r2SCAN meta-GGA run on LaTa2Ge2 (I4/mmm) finished: enthalpy of formation = -0.60 eV atom⁻¹
HSE06 hybrid DFT run on GeCPb6 (Cmm2) (remark: doubtful: it includes the strain energy of another functional's geometry) finished: enthalpy of formation = 0.47 eV atom⁻¹
MACE-MPA-0 (machine-learned potential) run on Cr3As (Pm-3n) finished: enthalpy of formation = -0.09 eV atom⁻¹
AM05 run on ZrTa3Si2 (Fmm2) (remark: doubtful: it includes the strain energy of another functional's geometry) finished: enthalpy of formation = -0.67 eV atom⁻¹
rSCAN run on Zr2Sn3Se10 (C2/m) (remark: doubtful: it includes the strain energy of another functional's geometry) finished: enthalpy of formation = -0.86 eV atom⁻¹
r2SCAN meta-GGA run on YAuZn4 (F-43m) finished: enthalpy of formation = -0.27 eV atom⁻¹
r2SCAN meta-GGA run on Pb2Hg3SeTe4 (Immm) finished: enthalpy of formation = -0.23 eV atom⁻¹
r2SCAN meta-GGA run on Nb3Ga4 (Immm) finished: enthalpy of formation = -0.26 eV atom⁻¹
GGA-PBEsol run on HfTaNb2O8 (C2/m) finished: enthalpy of formation = -2.86 eV atom⁻¹
HSE06 hybrid DFT run on Ni4TiSi3 (Cmm2) finished: enthalpy of formation = -0.43 eV atom⁻¹
r2SCAN meta-GGA run on SrMg2Pt (Cmcm) finished: enthalpy of formation = -0.65 eV atom⁻¹
SevenNet-l3i5 (machine-learned potential) run on Eu2HgSeTe2 (I4/mmm) finished: enthalpy of formation = -1.17 eV atom⁻¹
BLYP run on LiAuAl2Se4 (I-42m) finished: enthalpy of formation = -0.95 eV atom⁻¹
r2SCAN meta-GGA run on NaLi3O4 (P1), P1 order (remark: doubtful: a label or description may not fit the structure that was computed) finished: enthalpy of formation = -1.46 eV atom⁻¹
DFT-LDA run on Sr2BaAsPO8 (R3m) (remark: doubtful: it includes the strain energy of another functional's geometry) finished: enthalpy of formation = -2.89 eV atom⁻¹
mBEEF run on NbTa2Fe3 (P4/mmm) finished: enthalpy of formation = -0.14 eV atom⁻¹
vdW-DF3-opt2 run on Sc4Ag2AuAl (R-3m) finished: enthalpy of formation = -0.50 eV atom⁻¹
SevenNet-0 (machine-learned potential) run on Cs2SiF6 (Fm-3m) finished: enthalpy of formation = -3.14 eV atom⁻¹ [experimental value: formation enthalpy -2801 kJ/mol (298 K)]
r2SCAN meta-GGA run on LaPd3B (Pm-3m) finished: enthalpy of formation = -0.57 eV atom⁻¹
HSE06+D3(BJ) run on TiWS2Se2 (P-3m1) finished: enthalpy of formation = -1.04 eV atom⁻¹
optPBE-vdW run on TaTiWMo5 (I4mm) finished: enthalpy of formation = -0.14 eV atom⁻¹
r2SCAN meta-GGA run on Ba2Mg2AgAu3Zn2 (C2) finished: enthalpy of formation = -0.46 eV atom⁻¹
optPBE-vdW run on Hf2Se (P63/mmc) finished: enthalpy of formation = -0.81 eV atom⁻¹
GGA-PBEsol run on Ba6SiGeO2 (P4/mmm) finished: enthalpy of formation = -1.31 eV atom⁻¹
r2SCAN meta-GGA run on L12 AgCu3 (Pm-3m) finished: enthalpy of formation = 0.10 eV atom⁻¹
BEEF-vdW run on GaAl5N5Sb (P3m1) (remark: doubtful: it includes the strain energy of another functional's geometry) finished: enthalpy of formation = -1.05 eV atom⁻¹
DFT-LDA run on WMo2SnSe8 (P3m1) (remark: doubtful: it includes the strain energy of another functional's geometry) finished: enthalpy of formation = -0.42 eV atom⁻¹
SG4 run on In3B3N4Sb2 (Amm2) (remark: doubtful: it includes the strain energy of another functional's geometry) finished: enthalpy of formation = 0.21 eV atom⁻¹
r2SCAN+D3(BJ)-ATM run on tetragonal perovskite BaTiO3 finished: enthalpy of formation = -3.45 eV atom⁻¹ [experimental value: formation enthalpy -1659.8 kJ/mol (298 K)]
r2SCAN+rVV10 run on Ni2PdCuIn2 (P-6m2) finished: enthalpy of formation = -0.08 eV atom⁻¹
r2SCAN+rVV10 run on MgNi2Ga (Pm-3m) finished: enthalpy of formation = -0.29 eV atom⁻¹
RPA@r2SCAN run on K2TiN2 (P-3m1) finished: enthalpy of formation = -0.38 eV atom⁻¹